ZnPdGa2Te5 (P1) by r²SCAN+rVV10 → V/N 28.3 Å³/atom